Calculated properties

gaseous Ti(CH2SiMe3)Cl3, name: trichloro(trimethylsilylmethyl)titanium | binary-encounter-Bethe (BEB) theory on Hartree-Fock orbitals with an ωB97M-V threshold (remark: not checked against measurements; Hartree-Fock's electronic state may differ from DFT's) | electron-impact total ionization cross section (TICS) at 10 eV 0.00176 Å² | electron-impact total ionization cross section (TICS) at 12 eV 0.240 Å² | electron-impact total ionization cross section (TICS) at 15 eV 2.28 Å² | electron-impact total ionization cross section (TICS) at 20 eV 8.57 Å² | electron-impact total ionization cross section (TICS) at 30 eV 17.2 Å² | electron-impact total ionization cross section (TICS) at 50 eV 24.3 Å²
gaseous Se(NH2)(OiPr), name: amido(isopropoxo)selenium | binary-encounter-Bethe (BEB) theory on Hartree-Fock orbitals with an ωB97M-V threshold (remark: not checked against measurements) | electron-impact total ionization cross section (TICS) at 10 eV 0.333 Å² | electron-impact total ionization cross section (TICS) at 12 eV 0.844 Å² | electron-impact total ionization cross section (TICS) at 15 eV 2.16 Å² | electron-impact total ionization cross section (TICS) at 20 eV 5.37 Å² | electron-impact total ionization cross section (TICS) at 30 eV 10.3 Å² | electron-impact total ionization cross section (TICS) at 50 eV 14.5 Å²